Formula	Symmetry	Case	Method	Calculated band gap [eV]
Pt3Si(100) slab	Pnma	5.5 Å slab	HSE06	0.00